Task: estimate the DFT (LDA) result for the (101) surface of Ca4PtAu (space group P4/mmm) (16.2 Å film).
Answer: calculated energy band gap 0.00 eV

Q: What does DFT (PBEsol) give for the Mg2Hf2Ti (110) surface (space group I4/mmm, tetragonal) (6.4 Å thick layer)?
A: The E_surf is 1.56 J/m2.

Q: What does SG4 give for the (010) surface of TiW2AgAl5 (space group Fmm2) (6.7 Å film)?
A: The calculated energy band gap is 0.00 eV.

Q: What does hybrid DFT (HSE06) give for the Pd2Au2Ag3 (001) surface (space group C2/m, monoclinic) (12.5 Å thick layer)?
A: The WF is 4.26 eV.

Q: What does DFT (r2SCAN) give for TaMnNiRh5 (space group Pmmm, orthorhombic)?
A: The magnetization M is 0.50 Bohr magnetons per atom.

Task: estimate the DFT (r2SCAN) result for a (001) thin film of RbNaCdO2 (slab thickness of about 7 Å, indexed in the ordered cell, Rb atoms nearest the surface replaced with K).
Answer: electron affinity (EA) 2.28 eV

Task: estimate the HSE12s result for the NiCu3 (001) surface (space group Pmmn, orthorhombic) (8.6 Å thick layer).
Answer: calculated energy band gap 0.00 eV
Measurements on bulk Cu0.75Ni0.25 (alloy, Fm-3m) find a band gap of 0 eV (metallic, no gap).

Task: estimate the SCAN result for Si8CGe7 (space group Cm, monoclinic).
Answer: calculated HOMO-LUMO energy gap ΔEHL 0.000 eV